{"compound": "ordered MoTe₁.₇₅S₀.₂₅", "space_group": "Cm", "method": "rev-vdW-DF2", "enthalpy of formation [eV/atom]": -0.3}
{"compound": "AlCuPt", "space_group": "P3m1", "system": "at a pressure of 9 GPa", "method": "PBEsol", "cell volume per atom [Å3/atom]": 13}
{"compound": "MoCr₆Sr₄O₁₆", "space_group": "C2", "method": "PBE+U", "magnetic moment [μB/atom]": 0.0}
{"compound": "MoZrLi₂O₆", "space_group": "R3", "method": "PET-OMAD-S (machine-learned potential)", "C44 [GPa]": 66.13, "Poisson's ratio νH in the Hill approximation": 0.235, "longitudinal wave velocity of the polycrystalline aggregate [km/s]": 6.350, "polycrystalline shear wave velocity [km/s]": 3.739, "ΘD (elastic) [K]": 561.0}
{"compound": "NaMoSe3", "space_group": "Pm-3m", "method": "PBEsol", "DOS near EF (about ±0.2 eV) [states/eV per atom]": 0.704}
{"compound": "Na₃PO₄", "space_group": "I4̄2m", "method": "r2SCAN", "remark": "doubtful", "harmonic average of the effective mass of holes over crystal directions [mₑ]": 7.332}
{"compound": "Rb2AuMnCl6", "space_group": "P-3m1", "method": "PBEsol", "remark": "doubtful: it includes the strain energy of another functional's geometry", "enthalpy of formation [eV/atom]": -1.2}
{"compound": "ordered W₀.₂₅Mo₀.₇₅O₂", "space_group": "P2/m", "method": "r2SCAN", "volumetric mass density [g/cc]": 7.542, "mean nearest-neighbor separation [Å]": 1.958, "a-axis lattice constant [Å]": 4.936, "b-axis length [Å]": 2.712, "c-axis length [Å]": 9.863, "lattice angle β of the conventional cell [deg]": 90.12}